First-principles data

An O atom (bonded to 3 In; 2.70 Å from the defect) at an O vacancy (charge +2; the missing O was bonded to 2 In and 1 Ga; nearest metals In at 2.5 Å, Ga at 3.0 Å, In at 3.0 Å, Zn at 3.1 Å and In at 3.3 Å) in amorphous InGaZnO4 of low density (5.53 g/cm³) was studied in r2SCAN (remark: not checked against measurements; a learned potential made the glass; without the cell's charged background, about 0.2 eV higher per unit of positive charge; with the core hole its sign may differ), where its initial-state O 1s core-level binding energy shift relative to the O average in the defect-free film equals -0.14 eV and its initial-state oxygen 1s core-electron binding energy minus that of the same atom without the defect equals 0.12 eV.